Simulation summary

According to DFT-PBEsol, HgCd2Mg2Te5 (No. 160) has a Debye temperature (elastic) of 159.6 K.